DFT results

crystal; space group; case; lab value; functional; remark; result
In6Ti5; #71; (001) slab, 13.2 Å film; -; PBEsol; -; work function φ 4.0 eV
Li2ZnSiS4; I-4; (100) surface, 13.8 Å film; bulk Li2ZnSiS4 (orthorhombic): band gap = 3.9 eV; HISS; -; calculated electronic band gap 4.4 eV
SnGeO3; #148; 2D form, 2 layers; -; r2SCAN+rVV10; -; electron affinity (EA) 2.7 eV
Ga2In4Te3Se3; #8; 2D form, 1 layer; -; SOGGA; doubtful; electron affinity (EA) 4.1 eV
YSc2Cu; Cmcm; neutral Sc vacancy, 32-atom cell; -; PBEsol; -; average DOS within approximately ±0.4 eV of the Fermi level 1.234 states/eV per atom
GeSb4S7; #164; neutral V_S (site 3 of 4), 36-atom cell, from the pure elements; -; SOGGA11; doubtful: it includes the strain energy of another functional's geometry; E_form 0.7 eV
SrPdP; P63/mmc; (11-20) surface, 8.2 Å film; -; HSE06; doubtful: it includes the strain energy of another functional's geometry; surface energy σ 1.1 J m-2
Cu2SiSe3; #9; (010) slab, 5.8 Å film; -; HSE06; -; calculated lowest direct bandgap 0.950 eV
Zn3CdSe4; #115; Sb_Se (next to 4 Zn), 1 in 16; -; PBEsol; -; substitution energy E_sub 2.3 eV
Ga2ZnSr2; #12; neutral V_Ga (9-fold site), 30-atom cell; -; r2SCAN; -; average DOS within approximately ±0.4 eV of the Fermi level 0.566 states/eV per atom
U2CaSrO8; #10; -; -; HISS+SOC; doubtful; hole effective mass (harmonic mean over directions) 2.593 m₀
Sn4Au3; #12; -; -; PBEsol; -; bulk elastic modulus 84 GPa
Ga4CuAu3Sr2; #21; neutral V_Au (4-fold site), 30-atom cell; -; PBEsol; -; average DOS within approximately ±0.4 eV of the Fermi level 0.451 states/eV per atom
K2BaMnV2O8; P-3m1; neutral Mn-on-V antisite, 28-atom cell; -; r2SCAN; -; "total spin moment ms of the cell 12 Bohr magnetons; maximum atom-resolved spin moment 4.314 Bohr magnetons"
VAlO4; #216; Ge_Al, 1 in 8; -; r2SCAN; -; "lattice constant a 7.964 Å; average distance from the dopant site to its 4 nearest neighbors 1.725 Å; volumetric strain based on volume per atom 0.529 %"
Bi2S2Se; -; neutral Bi_S in a sheet, 35-atom cell; -; HSE06; doubtful; E_vac − E_VBM 6.4 eV
Ni2RhTa; #38; neutral V_Ni (site 1 of 3), 32-atom cell, from the pure elements; -; MACE-MPA-0 (machine-learned potential); -; E_form 1.7 eV
MnAgIn2Te4; I-42m; -; -; HSE12s; -; maximum atom-resolved spin moment 4.638 Bohr magnetons
ZnMg4CdO6; #8; -; -; r2SCAN; -; CBM effective mass 0.33 m₀
VTi2Si3; #38; (010) slab, 7.5 Å film; -; HISS; -; calculated electronic band gap 0.0 eV
CuRh4Fe3; #123; Mn_Cu, 1 in 4; -; N12; -; "average DOS within approximately ±0.4 eV of the Fermi level 1.018 states/eV per atom; spin polarization P close to the Fermi level -14.24 %; total spin moment ms of the cell 54.91 Bohr magnetons; maximum atom-resolved spin moment 3.286 Bohr magnetons"
MnHf2B2; #127; -; -; HSEsol; -; average DOS within approximately ±0.4 eV of the Fermi level 0.258 states/eV per atom
SrCaGe; P-62m; (10-10) surface, 6.9 Å film; -; r2SCAN; -; surface energy σ 0.7 J m-2
Mo2WTa; #44; (010) slab, 4.5 Å film; -; PBEsol; -; work function φ 4.6 eV